Computed values

We ran r²SCAN on hexagonal CuSb (copper antimonide) (P6_3/mmc) and found that its proportion of the positive part of the thermal expansion coefficient α at 300 K cancelled by phonons with Grüneisen parameter γ < 0, from the r2SCAN functional is 0.00 % and its mean linear thermal expansion coefficient at 300 K within the full quasi-harmonic approximation (r2SCAN) is 19.1 ppm/°C. We ran r²SCAN on cubic Y3ZrO (yttrium zirconium oxide) (Pm-3m) and found that its proportion of the positive part of the thermal expansion coefficient α at 300 K cancelled by phonons with Grüneisen parameter γ < 0, from the r2SCAN functional is 2 % and its mean linear thermal expansion coefficient at 300 K within the full quasi-harmonic approximation (r2SCAN) is 12.0 ppm/°C. We ran r²SCAN on cubic CoNi3Si8 (cobalt nickel silicide) (Pm-3m) and found that its proportion of the positive part of the thermal expansion coefficient α at 300 K cancelled by phonons with Grüneisen parameter γ < 0, from the r2SCAN functional is 0.00 %, its mean linear thermal expansion coefficient at 300 K within the full quasi-harmonic approximation (r2SCAN) is 9.5 ppm/°C and its per-kelvin thermal expansion mismatch stress on a silicon wafer (using the r2SCAN expansivity) is 2.03 MPa/K. When NaGe2N3 (Cmc21) is calculated with r²SCAN, the proportion of the positive part of the thermal expansion coefficient α at 300 K cancelled by phonons with Grüneisen parameter γ < 0, from the r2SCAN functional is 1 %, the mean linear thermal expansion coefficient at 300 K within the full quasi-harmonic approximation (r2SCAN) is 5.6 ppm/°C and the relaxation strength for thermoelastic damping (TED) at 300 K from r2SCAN is 5.05 parts per thousand. When quaternary Heusler SnNiCoMn is calculated with r²SCAN, the proportion of the positive part of the thermal expansion coefficient α at 300 K cancelled by phonons with Grüneisen parameter γ < 0, from the r2SCAN functional is 0.00 %, the mean linear thermal expansion coefficient at 300 K within the full quasi-harmonic approximation (r2SCAN) is 11.6 ppm/°C and the Eα² at 300 K (Young's modulus E, mean linear CTE α from r2SCAN) is 24.1 J/(m³ K²). We ran r²SCAN on monoclinic La2Al2Si3 (lanthanum aluminum silicide) (C2/m) and found that its proportion of the positive part of the thermal expansion coefficient α at 300 K cancelled by phonons with Grüneisen parameter γ < 0, from the r2SCAN functional is 0.00 % and its mean linear thermal expansion coefficient at 300 K within the full quasi-harmonic approximation (r2SCAN) is 10.7 ppm/°C. When TaV2C2 (R-3m) is calculated with r²SCAN, the proportion of the positive part of the thermal expansion coefficient α at 300 K cancelled by phonons with Grüneisen parameter γ < 0, from the r2SCAN functional is 0.00 % and the mean linear thermal expansion coefficient at 300 K within the full quasi-harmonic approximation (r2SCAN) is 5.4 ppm/°C. We ran r²SCAN on rock-salt LaP (Fm-3m) and found that its proportion of the positive part of the thermal expansion coefficient α at 300 K cancelled by phonons with Grüneisen parameter γ < 0, from the r2SCAN functional is 0.00 % and its mean linear thermal expansion coefficient at 300 K within the full quasi-harmonic approximation (r2SCAN) is 9.2 ppm/°C. We ran r²SCAN on L12 Ni3Mn and found that its proportion of the positive part of the thermal expansion coefficient α at 300 K cancelled by phonons with Grüneisen parameter γ < 0, from the r2SCAN functional is 0.00 % and its mean linear thermal expansion coefficient at 300 K within the full quasi-harmonic approximation (r2SCAN) is 12.0 ppm/°C. We ran r²SCAN on B20 OsSi and found that its proportion of the positive part of the thermal expansion coefficient α at 300 K cancelled by phonons with Grüneisen parameter γ < 0, from the r2SCAN functional is 0.00 % and its mean linear thermal expansion coefficient at 300 K within the full quasi-harmonic approximation (r2SCAN) is 4.4 ppm/°C. When monoclinic HfO2 (P2_1/c) is calculated with r²SCAN, the proportion of the positive part of the thermal expansion coefficient α at 300 K cancelled by phonons with Grüneisen parameter γ < 0, from the r2SCAN functional is 0.00 %, the mean linear thermal expansion coefficient at 300 K within the full quasi-harmonic approximation (r2SCAN) is 5.8 ppm/°C, the maximum coefficient of linear thermal expansion in any direction at 300 K (r2SCAN) is 10.7 ppm/°C, the lowest principal thermal expansivity at 300 K from r²SCAN is 1.9 ppm/°C and the lowest axial thermal expansion coefficient α_min at 300 K from r²SCAN is 1.9 ppm/°C. When HfO2 (P21/c) is measured, the linear thermal expansion coefficient is 6.5 10⁻⁶/K (monoclinic, 273 to 673 K). When orthorhombic BiSc3Te2 (bismuth scandium telluride) (Immm) is calculated with r²SCAN, the proportion of the positive part of the thermal expansion coefficient α at 300 K cancelled by phonons with Grüneisen parameter γ < 0, from the r2SCAN functional is 0.00 % and the mean linear thermal expansion coefficient at 300 K within the full quasi-harmonic approximation (r2SCAN) is 15.5 ppm/°C. When CuAg8 (I4/mmm) is calculated with r²SCAN, the proportion of the positive part of the thermal expansion coefficient α at 300 K cancelled by phonons with Grüneisen parameter γ < 0, from the r2SCAN functional is 0.00 %, the mean linear thermal expansion coefficient at 300 K within the full quasi-harmonic approximation (r2SCAN) is 23.7 ppm/°C and the Eα² at 300 K (Young's modulus E, mean linear CTE α from r2SCAN) is 33.4 J/(m³ K²). We ran r²SCAN on hexagonal Ba3CrN3 (barium chromium nitride) (P6_3/m) and found that its proportion of the positive part of the thermal expansion coefficient α at 300 K cancelled by phonons with Grüneisen parameter γ < 0, from the r2SCAN functional is 2 % and its mean linear thermal expansion coefficient at 300 K within the full quasi-harmonic approximation (r2SCAN) is 14.1 ppm/°C.